| Crystal | Space group | Functional | Remark | Mean electron mass [electron masses] |
|---|---|---|---|---|
| Ba4In2AlGaO10 | Imm2, no. 44 | AM05 | - | 0.28 |
| SrAsH | P2_1/m, no. 11 | DFT-r2SCAN | - | 0.42 |
| ordered Mg0.2Cd0.8S | R3m, no. 160 | mBJ | - | 0.28 |
| Rb2TeSOF4 | Cm, no. 8 | r2SCAN+D4 | - | 0.95 |
| SrAl2S4 | I422 | DFT-r2SCAN | - | 0.58 |
| InAl2P2Sb | Cm, no. 8 | DFT-r2SCAN | doubtful | 0.35 |
| CsAuCdTe2 | Cmme, no. 67 | r2SCAN+rVV10 | doubtful | 0.42 |
| MgCdZn2Te4 | R3m, no. 160 | DFT-PBEsol | - | 0.09 |
| ZnCdSi2P3As | P1, no. 1 | DFT-PBEsol | doubtful | 0.48 |
| GaNbF6 | Fm-3m, no. 225 | DFT-r2SCAN | doubtful | 6.84 |
| CaAl2C2 | P-3m1, no. 164 | DFT-PBEsol | - | 0.38 |
| LiZn2AlO4 | I-42m, no. 121 | DFT-HSE06 | - | 0.35 |
| Cd4ZnSeTe4 | R3m, no. 160 | DFT-PBEsol | - | 0.05 |
| CsKAsH | P3m1 | DFT (LDA) | doubtful: it relaxed to a cell whose proportions differ from the given one's by over 8% | 0.25 |
| Rb2PbZnF6 | Fm-3m, no. 225 | DFT (LDA) | - | 0.71 |
| PbSi7C8 | F-43m | DFT-r2SCAN | - | 0.45 |